DFT results

clean (10-10)-oriented AlN surface, surface N atom (bonded to 3 Al, and to Si of the adsorbate; 0.1 Å above the adsorbate-free surface's top heavy atom) beside reacted SiH3(NMe2) (split into C2H8NSi (on Al and N) and H (on Al)), adsorbed at an areal density of 1.08/nm² | r²SCAN on r²SCAN+rVV10 geometries (remark: other products may be lower) | Bader charge of N (ground state): -2.39 e | Bader charge of N (with the core hole, counting its charge): -1.78 e
surface-hydroxylated m-HfO2(001) (7.6 OH_br/nm²), N atom (in C8H26N4Zr; bonded to H, 2 C and Zr; donating an H bond to O; one of 2 alike) of reacted Zr(NMe2)4 (turned into C8H26N4Zr (with H2 from the slab, on O)), adsorbed at an areal density of 0.95/nm² | r²SCAN on r²SCAN+rVV10 geometries (remark: other products may be lower) | Bader charge of N (ground state): -1.23 e | Bader charge of N (with the core hole, counting its charge): -1.23 e | adsorbate's gain of Bader electrons with the core hole (which overstates the charge transfer): 0.14 | range of the initial-state N 1s shifts over the like atoms (highest less lowest): 0.27 eV
β-Si3N4(0001) surface with 6.0 NH2 and 6.0 NH groups per nm², N atom (in Cl5H5HfN3Si2; bonded to 2 H and Hf; accepting an H bond from N) of the adsorbed product of the step Hf-N-H* + Si2Cl6 → Hf-N-Si(SiCl3)Cl2* + HCl (earlier: HfCl4 binds at N-H and loses Cl as HCl, then NH3 replaces the grafted group's Cl with NH2, releasing HCl (three times); SiCl3 = trichlorosilyl), adsorbed at an areal density of 0.67/nm² | r²SCAN on r²SCAN+rVV10 geometries (remark: the product may have lower forms) | Bader charge of N (ground state): -1.39 e | Bader charge of N (with the core hole, counting its charge): -1.24 e | adsorbate's gain of Bader electrons with the core hole (which overstates the charge transfer): 0.19
bare TiN(100), surface N atom (bonded to 5 Ti, and to Hf of the adsorbate; 0.1 Å above the adsorbate-free surface's top heavy atom) beside the adsorbed product of the step Hf(NMe2)3* → Hf(NMe2)2* + NMe2* (earlier: Hf(NMe2)4 dissociates at its bond to NMe2), coverage 0.86 per nm² | r²SCAN on r²SCAN+rVV10 geometries (remark: the program warned about the relaxation's electronic state; the product may have lower forms) | Bader charge of N (ground state): -1.88 e | Bader charge of N (with the core hole, counting its charge): -1.54 e
(0001)-oriented crystalline SiO2 (α-quartz) with 9.7 geminal surface hydroxyls per nm², N atom (in C6H20AlN3; bonded to H, 2 C and Al; donating an H bond to O; N-C 1.48 Å, N-Al 1.99 Å) of reacted Al(NMe2)3 (turned into C6H20AlN3 (with H2 from the slab, on O)), adsorbed at an areal density of 0.70/nm² | r²SCAN on r²SCAN+rVV10 geometries (remark: other products may be lower) | Bader charge of N (ground state): -1.36 e | Bader charge of N (with the core hole, counting its charge): -1.28 e | adsorbate's gain of Bader electrons with the core hole (which overstates the charge transfer): 0.12
h-BN (P63/mmc), vacancy of B next to interstitial H, at the measured lattice, charge -2 | r2SCAN | Bader charge of N (one atom 3.1 Å from the defect's centre): -2.21 e | Bader charge of B (one atom 3.3 Å from the defect's centre): 2.21 e | Bader charge of N (one atom 4.0 Å from the defect's centre): -2.20 e | Bader charge of N (one atom 4.1 Å from the defect's centre): -2.20 e
clean (10-10)-oriented GaN surface, surface N atom (bonded to 3 Ga, and to Si of the adsorbate; 0.1 Å above the adsorbate-free surface's top heavy atom) beside reacted SiH2I2 (split into H2ISi (on Ga and N) and I (on Ga)), adsorbed at an areal density of 1.01/nm² | r²SCAN on r²SCAN+rVV10 geometries (remark: other products may be lower) | Bader charge of N (ground state): -1.88 e | Bader charge of N (with the core hole, counting its charge): -1.51 e